Simulation summary

Within HSE06 hybrid DFT, SrMg2Pb2 (I4/mmm) is found to have an incompressibility of 32 GPa.
orthorhombic Zr$_3$GaN (Cmcm, No. 63) was studied in DFT (PBEsol), where its incompressibility equals 153 GPa.
tetragonal Ti$_2$ZnAl (P4/mmm, No. 123) was studied in DFT (PBEsol), where its incompressibility equals 121 GPa.
Within DFT (PBEsol), orthorhombic Sr$_2$Zn$_3$Ge (Pmm2, No. 25) is found to have an incompressibility of 45 GPa.